First-principles data

Ca3Si2O7 [Ima2] by r2SCAN meta-GGA -> elastic tensor component C44 54.1 GPa, elastic tensor component C55 43.7 GPa, elastic tensor component C66 57.8 GPa
HfSeS [P3m1, #156] by r2SCAN and r2SCAN+rVV10 (remark: signs depend on the cell's orientation) -> electrooptic constant r51 -3.88 pm/V, electrooptic constant r22 -2.80 pm/V, electrooptic constant r33 0.90 pm/V, electrooptic constant r13 0.05 pm/V
MgZn3W4O16 [P2], electrons by HSE06 with spin–orbit coupling -> maximum S²σ/τ at 300 K 5.4 ×10¹⁰ W/(m K² s), maximum S²σ/τ at 600 K 13 ×10¹⁰ W/(m K² s), maximum S²σ/τ at 900 K 17 ×10¹⁰ W/(m K² s)
B2 LaTl by r2SCAN meta-GGA -> average on-site force constant of La 61 N/m, average on-site force constant of Tl 44 N/m